Calculated properties

crystal & symmetry & functional & Im ε$_{inter}$ at ħω = 0.5 eV & Im ε$_{inter}$ at ħω = 0.75 eV & Im ε$_{inter}$ at ħω = 1 eV & Im ε$_{inter}$ at ħω = 1.25 eV & Im ε$_{inter}$ at ħω = 1.5 eV & Im ε$_{inter}$ at ħω = 2 eV \\
\hline
FTaTi & Cm & r²SCAN+rVV10 & 44 & 43 & 22 & 20 & 16 & 14 \\